Computed values

compound  space group  theory  remark  calculated VBM–CBM gap [eV]
YMn2In  R3m, No. 160  GGA-PBEsol  doubtful  0.0